Computed values

- Zn2SnSe4 (I-42m): r2SCAN electronic permittivity by r2SCAN 6.97
- monoclinic Rb2TeF7 (C2/c, monoclinic): r2SCAN shear modulus 6 GPa, Young's modulus 14 GPa
- Sc3AgS (Pnma): r2SCAN density 4.44 g/cm³, energy above competing phases 27 meV/atom, cohesive energy 4.53 eV/atom, states at Fermi level 0.58 per eV per atom
- monoclinic LiLa(CN2)2 (P21/m, monoclinic): r²SCAN+rVV10 volume 12.6 Å³ per atom